At the DFT-PBEsol level, Ag₂Y in I4/mmm, tetragonal (on the lattice of ScAg2) shows a lowest optical phonon at the zone centre (negative if imaginary) of 149.0 cm⁻¹.